DFT results

Compound	Space group	Case	Method	Remark	Result
KLaRu$_2$O$_6$	P4/mmm	-3% (100) biaxial strain	SevenNet-l3i5 (machine-learned potential)	-	elastic strain energy 22.05 meV/atom; average in-plane stress (tensile positive) -9.252 GPa
Sr$_2$ZrTiO$_6$	Fm-3m	ε_[111] = +3%, uniaxial	PBEsol	-	elastic strain energy 7.350 meV/atom; stress along the uniaxial loading direction (positive for tension) 6.034 GPa
LiLa$_4$AuO$_8$	Cmmm	ε_[001] = +4.5%, uniaxial	r2SCAN+D3(BJ)	-	elastic strain energy 21.41 meV/atom; stress along the uniaxial loading direction (positive for tension) 10.75 GPa
Ti$_5$C$_2$N$_3$	R-3m	-2% (0001) biaxial strain	MACE-MPA-0 (machine-learned potential)	-	elastic strain energy 15.17 meV/atom; average in-plane stress (tensile positive) -12.77 GPa
GeBiSbTe₄	R3m, #160	(0001) biaxial strain, ε = -1.6%	rVV10	-	elastic strain energy 3.482 meV/atom; average in-plane stress (tensile positive) -1.048 GPa
ScInSi$_2$O$_7$	C2	strained +1.5% in shear between [010] and [001]	SevenNet-l3i5 (machine-learned potential)	-	elastic strain energy 0.709 meV/atom; shear component of the stress tensor 1.248 GPa
ferroelectric LiTaO$_3$	R3c	ε_[11-20] = +2%, uniaxial	PET-MAD-S 1.6 (machine-learned potential)	-	elastic strain energy 2.586 meV/atom; stress along the uniaxial loading direction (positive for tension) 3.954 GPa
cubic CsSnBr3	Pm-3m	+0.5% biaxial strain in the (110) plane	LDA	-	elastic strain energy 0.227 meV/atom; average in-plane stress (tensile positive) 0.193 GPa
CsRbSnI$_6$	F-43m	(111) biaxial strain, ε$_∥$ = +1.5%, ε$_⊥$ = 0	PET-OMat-S (machine-learned potential)	-	elastic strain energy 1.070 meV/atom; average in-plane stress (tensile positive) 0.208 GPa
Cd$_3$HgSTe$_3$	Pm	+1% (100) biaxial strain	r2SCAN	-	elastic strain energy 1.372 meV/atom; average in-plane stress (tensile positive) 0.713 GPa
Cd$_3$ZnTe$_2$Se$_2$	Cmm2	uniaxial strain ∥ [010]: +1.5%, transverse dimensions constant	LDA	doubtful	elastic strain energy 1.443 meV/atom
MgO	R-3m	+1.5% biaxial strain in the (0001) plane, other dimensions held	PBEsol	-	elastic strain energy 4.934 meV/atom; average in-plane stress (tensile positive) 5.828 GPa
SiC$_7$	P-43m	+1.6% (001) biaxial strain	PET-OMat-S (machine-learned potential)	-	elastic strain energy 8.095 meV/atom; average in-plane stress (tensile positive) 11.55 GPa
Na$_2$AgI$_3$	P-3m1	+0.8% (0001) biaxial strain	PBEsol	-	elastic strain energy 0.370 meV/atom; average in-plane stress (tensile positive) 0.280 GPa
rhombohedral Al4C3	R-3m	+4.5% biaxial strain in the (11-20) plane, other dimensions held	MACE-MPA-0+D3(BJ) (machine-learned potential)	-	elastic strain energy 53.49 meV/atom; average in-plane stress (tensile positive) 14.93 GPa
GaAl$_2$PAs$_2$	P3m1	uniaxial strain ∥ [0001]: +1%, transverse dimensions constant	PBE	-	elastic strain energy 0.979 meV/atom; stress along the uniaxial loading direction (positive for tension) 1.401 GPa
Ba$_3$ZrTi$_2$O$_9$	Pmm2	ε_[001] = +1%, uniaxial	rigid-ion Morse (force field)	doubtful	elastic strain energy 0.925 meV/atom; stress along the uniaxial loading direction (positive for tension) 2.139 GPa
Cu$_2$CdTiTe$_4$	I-42m	ε_[110] = -1%, uniaxial	PBEsol	-	elastic strain energy 0.372 meV/atom; stress along the uniaxial loading direction (positive for tension) -0.408 GPa
ZrTiO$_4$	I-4m2	ε_[110] = +1%, uniaxial	SevenNet-l3i5 (machine-learned potential)	-	elastic strain energy 0.469 meV/atom; stress along the uniaxial loading direction (positive for tension) 1.148 GPa
MgZnO$_2$	Pmc2$_1$	ε_[100] = +1%, uniaxial	rigid-ion Morse (force field)	-	elastic strain energy 0.316 meV/atom; stress along the uniaxial loading direction (positive for tension) 0.859 GPa
Sc$_3$AlN$_4$	Cmmm	uniaxial strain ∥ [001]: +2%, transverse dimensions constant	CHGNet 0.3.0 (machine-learned potential)	-	elastic strain energy 3.800 meV/atom; stress along the uniaxial loading direction (positive for tension) 5.700 GPa
Hf$_4$Se$_3$S$_5$	-	2D slab, strained +2.4% along both in-plane axes	PBEsol	doubtful	elastic strain energy 11.02 meV/atom
GaP	R-3m	+1.2% biaxial strain in the (0001) plane	GFN1-xTB (tight binding)	-	elastic strain energy 2.331 meV/atom; average in-plane stress (tensile positive) 1.245 GPa
ScGa2In3N6	C2/m	+1% uniaxial strain along [001]	MACE-MPA-0 (machine-learned potential)	-	elastic strain energy 0.938 meV/atom; stress along the uniaxial loading direction (positive for tension) 2.553 GPa
Ru5Pt3	P-6m2	+2.4% biaxial strain in the (0001) plane	r2SCAN	doubtful	elastic strain energy 25.86 meV/atom
Ti5Mo2C3N4	Cm	+1.5% biaxial strain in the (001) plane	MACE-MPA-0 (machine-learned potential)	-	elastic strain energy 8.220 meV/atom; average in-plane stress (tensile positive) 8.642 GPa
cubic CdTe	-	+1.5% (001) biaxial strain	PET-OMAD-S (machine-learned potential)	-	elastic strain energy 1.803 meV/atom; average in-plane stress (tensile positive) 0.581 GPa
Mg$_2$ZnHgSTe$_3$	Pmm2	+0.5% (001) biaxial strain	MACE-MPA-0 (machine-learned potential)	-	elastic strain energy 0.201 meV/atom; average in-plane stress (tensile positive) 0.205 GPa
tetrataenite (NiFe)	-	+3% (100) biaxial strain	EAM (force field)	-	elastic strain energy 17.01 meV/atom; average in-plane stress (tensile positive) 7.536 GPa
InAlAsP	Pmm2	+1% uniaxial strain along [100]	PBEsol	-	elastic strain energy 0.719 meV/atom; stress along the uniaxial loading direction (positive for tension) 0.938 GPa
WMoSe$_4$	-	2D slab, strained +3% along both in-plane axes	LDA	doubtful	elastic strain energy 24.12 meV/atom
In$_2$Si$_2$O$_7$	C2/m	-1.5% (100) biaxial strain	PET-OMat-S (machine-learned potential)	-	elastic strain energy 3.858 meV/atom; average in-plane stress (tensile positive) -3.382 GPa